Computed values

Formula	Space group	Case	Method	Remark	Surface energy [J/m²]
CaAuBi2	I4/mmm	(100) surface, 9.4 Å film	PET-OMAD-S (machine-learned potential)	-	0.57
Ni5Ga6(0 0 1) surface	#71	17.8-Å-thick slab	HSE06	doubtful: it includes the strain energy of another functional's geometry	1.29
HCoO2(11-20) surface	#166	11.4-Å-thick slab	PBEsol	doubtful	1.86
Zn2Ga2Al3(1 0 0) surface	#12	5.7-Å-thick slab	HSE03	doubtful: it includes the strain energy of another functional's geometry	0.74
ordered In0.8Ga0.2As(1 0 0) surface	#82	9.5-Å-thick slab	MACE-MPA-0 (machine-learned potential)	-	0.68
HfGa2(1 0 0) surface	#65	7.9-Å-thick slab	r2SCAN	-	1.67
TiGaAl(0 0 1) surface	#141	6.0-Å-thick slab	LDA	-	1.85
Ti3Co2Cu(10-10) surface	#164	3.6-Å-thick slab	r2SCAN	doubtful	2.35